| Formula | Symmetry | System | Theory | Result |
|---|---|---|---|---|
| rhodium | No. 225 | randomly distributed substitutional Si on Rh sites, concentration of 12.0 per 100 host sites | r2SCAN on PBEsol geometries | approximate relative contribution of rhodium to the PDOS at EF 100 %; approximate relative contribution of silicon to the PDOS at EF 0.0 % |
| Mo | Im-3m | randomly placed Al atoms on Mo sites, 3.0 per 100 lattice sites | r2SCAN on PBEsol geometries | approximate relative contribution of molybdenum to the PDOS at EF 100 %; approximate relative contribution of aluminum to the PDOS at EF 0.0 % |